a C vacancy near the interface of SiO2 on the polar faces of 4H-SiC, 6.4 Å into the 4H-SiC from interface 1, the Si face, (0001), of 4H-SiC against SiO2, at a site bonded to 4 Si by DFT-HSE06 (remark: one site in one model; this method missed its lab check) => ε(-1/-2) − E_VBM, 4H-SiC 2.76 eV, depth of the -1/-2 charge transition level below the conduction band edge of 4H-SiC 0.38 eV, trap energy E_T − E_V for the -1/-2 transition, with respect to the a-SiO₂ valence band 4.84 eV, depth of the (-1/-2) defect level below the conduction band edge of amorphous SiO₂ 2.63 eV